With rev-vdW-DF2, we obtain for SiH3OCH(CH2N(CH3)2)(CH3) adsorbed on Ni/Si-terminated NiSi(010) (axes b < a < c) a nearest-neighbour N_ads–Si_surf distance of 2.19 Å, a nearest-neighbour O_ads–Si_surf distance of 1.96 Å, a nearest-neighbour Si_ads–Ni_surf distance of 2.18 Å, a nearest-neighbour distance from adsorbate Si to surface Si of 2.85 Å, a nearest-neighbour H_ads–Ni_surf distance of 1.60 Å and a d_C–C of the adsorbed species of 1.52 Å.
Calculations on SiH3(NMe2) adsorbed on bare CoSi2(111), ending in a Si-Co-Si trilayer (associative (non-dissociative) adsorption at 0.91 nm⁻²) with r2SCAN+rVV10 (remark: at best metastable, as a reacted form is lower in r2SCAN+rVV10) yield a shortest interfacial N-Si bond, adsorbate N to substrate Si of 2.01 Å, a largest-magnitude change in Si-N bond length on adsorption (signed) of 0.107 Å, a largest-magnitude change in C-N bond length on adsorption (signed) of 0.045 Å and a largest-magnitude change in Si-H bond length on adsorption (signed) of -0.011 Å.
Calculations on NH₃(ads) on hex. MoSi₂(101̄1) (Si-term.) with rev-vdW-DF2 yield a nearest-neighbour N_ads–Si_surf distance of 1.99 Å and a r(N–H) within the adsorbate of 1.03 Å.
Calculations on atomic N adsorbed on bare C54-TiSi2(001) (surface concentration 0.64E14 cm-2) with rev-vdW-DF2 (remark: may include a relaxation of the slab itself; the thin slab distorts; the surface is metastable, as it has a lower form) yield a shortest interfacial N-Si bond, adsorbate N to substrate Si of 1.76 Å.
With r2SCAN+rVV10, we obtain for SiMe3(NHSiMe3) adsorbed on bare Si(100), with buckled dimers (p(2×2)) (associative (non-dissociative) adsorption at 0.85 nm⁻²) (remark: at best metastable, as a reacted form is lower in r2SCAN+rVV10) a shortest interfacial N-Si bond, adsorbate N to substrate Si of 1.99 Å, a largest-magnitude change in Si-N bond length on adsorption (signed) of 0.131 Å, a largest-magnitude change in Si-C bond length on adsorption (signed) of -0.026 Å and a largest-magnitude change in N-H bond length on adsorption (signed) of 0.026 Å.
Calculations on SiI3N(C(CH3)(NCH3))(CH3) adsorbed on Si-terminated IrSi(011) (axes b < a < c) with rev-vdW-DF2 (remark: a lower, chelated state may have been missed) yield a nearest-neighbour N_ads–Si_surf distance of 1.93 Å, a longest C–N bond in the adsorbed species of 1.48 Å, a d_C–C of the adsorbed species of 1.50 Å, a r(N–Si) within the adsorbate of 1.78 Å and a longest Si–I bond in the adsorbed species of 2.48 Å.
With rev-vdW-DF2, we obtain for atomic N adsorbed on Co/Si-terminated CoSi(100) a nearest-neighbour N_ads–Si_surf distance of 1.72 Å and a nearest-neighbour N_ads–Co_surf distance of 2.04 Å.
With rev-vdW-DF2, we obtain for SiI3N(CH3)2 adsorbed on Si-terminated Mo3Si(110) (remark: an adsorbate has partly split) a nearest-neighbour N_ads–Si_surf distance of 1.99 Å, a nearest-neighbour distance from adsorbate Si to surface Si of 2.70 Å, a nearest-neighbour I_ads–Mo_surf distance of 2.88 Å, a nearest-neighbour I_ads–Si_surf distance of 2.66 Å, a longest C–N bond in the adsorbed species of 1.50 Å and a r(N–Si) within the adsorbate of 2.04 Å.
Calculations on adsorbed SiClN(CH₃)₂ on the Ru/Si-terminated (110) surface of CsCl-type RuSi with rev-vdW-DF2 yield a nearest-neighbour N_ads–Si_surf distance of 2.03 Å, a nearest-neighbour Si_ads–Ru_surf distance of 2.38 Å, a nearest-neighbour distance from adsorbate Si to surface Si of 2.59 Å, a r(C–N) within the adsorbate of 1.48 Å, a r(N–Si) within the adsorbate of 1.86 Å and a r(Si–Cl) within the adsorbate of 2.09 Å.
With r2SCAN+rVV10, we obtain for SiH2(NEt2)2 adsorbed on dried amorphous SiO2, with strained, exposed Si and 1.4 free OH per nm² (associative (non-dissociative) adsorption at 0.69 nm⁻²) (remark: one small patch, and a learned potential made the glass; the surface is metastable, as it has a lower form; at best metastable, as a reacted form is lower in r2SCAN+rVV10) a shortest interfacial N-Si bond, adsorbate N to substrate Si of 1.94 Å, a largest-magnitude change in Si-N bond length on adsorption (signed) of 0.146 Å, a largest-magnitude change in C-N bond length on adsorption (signed) of 0.066 Å and a largest-magnitude change in Si-H bond length on adsorption (signed) of -0.023 Å.
With rev-vdW-DF2, we obtain for atomic N adsorbed on Si-terminated ZrSi2(021) (axes c < a < b) a nearest-neighbour N_ads–Si_surf distance of 1.78 Å and a nearest-neighbour N_ads–Zr_surf distance of 2.27 Å.
Calculations on N adsorption on bare β-Si₃N₄(0001) (surface concentration 0.67E14 cm-2) with r2SCAN+rVV10 (remark: the surface is metastable, as it has a lower form) yield a shortest interfacial N-Si bond, adsorbate N to substrate Si of 1.91 Å and a nearest adsorbate N–surface N bond distance of 1.27 Å.
Calculations on SiHN(CH3)2 adsorbed on Si-terminated PtSi(011) (axes b < a < c) with rev-vdW-DF2 yield a nearest-neighbour N_ads–Si_surf distance of 1.93 Å, a nearest-neighbour distance from adsorbate Si to surface Si of 2.31 Å, a nearest-neighbour Si_ads–Pt_surf distance of 2.38 Å, a r(C–N) within the adsorbate of 1.49 Å, a r(N–Si) within the adsorbate of 1.92 Å and a r(Si–H) within the adsorbate of 1.50 Å.
Calculations on SiF₂N(CH₃)₂ on Si-terminated tetragonal WSi₂(112) with rev-vdW-DF2 yield a nearest-neighbour N_ads–Si_surf distance of 1.93 Å, a nearest-neighbour Si_ads–W_surf distance of 2.49 Å, a nearest-neighbour distance from adsorbate Si to surface Si of 2.62 Å, a r(C–N) within the adsorbate of 1.49 Å, a r(N–Si) within the adsorbate of 1.90 Å and a longest Si–F bond in the adsorbed species of 1.63 Å.
With rev-vdW-DF2, we obtain for N_ad on the Si-terminated surface of (210)-oriented TiSi (cell edges b < c < a) a nearest-neighbour N_ads–Si_surf distance of 1.77 Å and a nearest-neighbour N_ads–Ti_surf distance of 1.91 Å.
With rev-vdW-DF2, we obtain for HN(CH3)2 adsorbed on Si-terminated NbSi2(10-12) a nearest-neighbour N_ads–Si_surf distance of 2.05 Å and a r(C–N) within the adsorbate of 1.48 Å.
Calculations on N₂H₄ on clean Si₀.₅Ge₀.₅(100)-p(2×2) with buckled dimers (associative (non-dissociative) adsorption at 0.82 nm⁻²) with r2SCAN+rVV10 (remark: one random arrangement of the alloy) yield a shortest interfacial N-Si bond, adsorbate N to substrate Si of 1.94 Å, a largest adsorption-induced change in N-N bond length of 0.027 Å and a largest-magnitude change in N-H bond length on adsorption (signed) of 0.013 Å.